wurtzite-derived Mg₂SbN₃ (Cmc2₁), (100) slab, 5.1 Å thick by HSE -> calculated energy gap 2.43 eV